Simulation summary

HSE06-D3(BJ)//r2SCAN+rVV10 with a ωB97M-V cluster correction gives the etch step (*O)2SiF2 + MeOH(g) → (*O)SiF2(OCH3) + *OH (MeOH breaking the Si-O back bond; once the site has reacted with 1 HF) on α-cristobalite SiO₂(101) surface with 4.9 single silanols/nm² (supercell cross-section 1.63 nm²) (remark: r2SCAN+rVV10 missed its lab check on barriers; a higher saddle may lie on the way) an activation barrier (from the adsorbed state) of 1.35 eV, a transition-state energy (relative to the separated reactants) of 0.56 eV and a reverse barrier of 0.65 eV.